Computed values

formula; symmetry; system; functional; remark; result
Hg₂CdSeTe₂; P3m1, No. 156; -; SCAN+rVV10; -; volume 32.3 Å³/atom
SrCaS2; R-3m; -; HSE06; -; calculated band gap 3.41 eV
Ge₅Si₂C; P3m1, No. 156; +1.5% uniaxial strain along [11-20]; r2SCAN; -; "lattice constant a 3.792 Å; lattice constant c 12.40 Å; density 4.594 g/cm³; mean distance to the nearest neighbour 2.230 Å; shortest distance from Ge to its first shell of neighbours 2.247 Å; longest distance from Ge to its first shell of neighbours 2.464 Å"
MoTi₂Mg; P4/mmm, No. 123; -; N12; -; lowest optical phonon at the zone centre (negative if imaginary) 116.0 cm⁻¹
GaScZnSe₃Te; P1, No. 1; -; PBEsol; -; calculated band gap 1.52 eV
TaIr2Ga; I4/mmm; -; HSE06; -; lowest optical phonon at the zone centre (negative if imaginary) 116.4 cm⁻¹
Pd2CuSn4; R-3m; +5.4% shear strain between [0001] and [1-100]; PET-OMAD-S (machine-learned potential); without LO-TO splitting; highest zone-center phonon 223 cm-1
Pt₂RhTi₃; P4/mmm, No. 123; -; HISS+SOC; -; density of states within about 0.2 eV of the Fermi level 0.622 states/eV per atom